| formula | symmetry | system | method | result |
|---|---|---|---|---|
| Hf2Ta3Pt | R-3m | - | r²SCAN | electronic density of states near the Fermi level (within about 0.2 eV) 0.663 states/eV per atom |
| rock-salt GaTe | Fm-3m | -3% uniaxial strain along [111] | rMS-RPBEl | electronic density of states near the Fermi level (within about 0.2 eV) 0.395 states/eV per atom; average Fermi velocity 11.50 10⁵ m/s; strain energy per atom 1.623 meV atom⁻¹; uniaxial stress σ (positive in tension) -0.988 GPa |
| BaPtP | P-6m2 | - | LDA | electronic density of states near the Fermi level (within about 0.2 eV) 0.613 states/eV per atom; average Fermi velocity 4.669 10⁵ m/s |
| IrAl2 | P-62m | - | PBEsol | electronic density of states near the Fermi level (within about 0.2 eV) 0.243 states/eV per atom; Hill shear modulus 80.51 GPa; VRH-averaged elastic modulus E 210.7 GPa; elastic stiffness coefficient c11 331.3 GPa; elastic stiffness coefficient c12 169.3 GPa; elastic stiffness coefficient c13 98.91 GPa |